With r²SCAN, we obtain for PbGeO4 (#109) a theoretical density of 8.165 g/cc, a mean nearest-neighbour distance of 1.914 Å, a lattice parameter a of 6.681 Å, a lattice constant c of 6.266 Å and an average nearest-neighbor distance at the 6-coordinate Pb site of 2.137 Å.

Calculations on ordered CuCd0.5Zn0.5O2 (#121) with r²SCAN yield an E_form of -0.99 eV/atom.

With r²SCAN+SOC, we obtain for In2Ga3BSb6 (#25) an electronic density of states near the Fermi level (within about 0.4 eV) of 0.070 states/eV per atom.

With PET-OMat-S (machine-learned potential), we obtain for RbF2 (#139) (remark: without LO-TO splitting) a maximum zone-center phonon frequency (no LO-TO splitting) of 429 cm-1.

With r²SCAN, we obtain for MgLa4Al (#123) an E_form of -0.15 eV/atom.

Calculations on LiCa2AsO (#123) with PBEsol yield a volume of 17.5 Å³/atom.

Calculations on CuNi2Sn (#123) with PET-OMat-S (machine-learned potential) yield a highest zone-center phonon frequency of the computed cell of 250.9 cm-1.

Calculations on YNi2Cu4 (I4/mmm) (on the lattice of YNi2Zn4) with HISS yield an electronic density of states near the Fermi level (within about 0.2 eV) of 0.329 states/eV per atom.